DFT results

[rVV10] SnGe₃S₂Se₂ [Pm], (001) biaxial strain, ε = +2.4%: calculated band gap = 1.0 eV